Calculated properties

hydroxylated (0001) surface of wurtzite ZnO with 5.6 bridging OH groups per nm², surface Zn atom (bonded to H and 3 O; 1.4 Å below the adsorbate-free surface's top heavy atom) beside intact adsorbed trisilylamine, coverage 0.92 per nm² by r2SCAN+rVV10 (remark: the slab has an unscreened polarization field; at best metastable, as a reacted form is lower; a bond of the surface opens) => zinc–hydrogen bond length 1.74 angstrom, d$_{min}$(Zn–O) 1.92 angstrom, length of the longest zinc–oxygen bond 1.96 angstrom